{"formula": "SrCaTe2", "sg": "R-3m, #166", "xc": "GGA-PBEsol", "cell volume per atom [A^3/atom]": 34}
{"formula": "Cs3ClBr2", "sg": "P-3m1, #164", "xc": "r²SCAN", "cell volume per atom [A^3/atom]": 47}
{"formula": "Ta2NbRu", "sg": "P4/mmm", "xc": "PET-OMAD-S (machine-learned potential)", "cell volume per atom [A^3/atom]": 16}
{"formula": "WPt2Cu", "sg": "P4/mmm, #123", "case": "(100) biaxial strain, ε = +0.75%", "xc": "HSE06", "cell volume per atom [A^3/atom]": 15}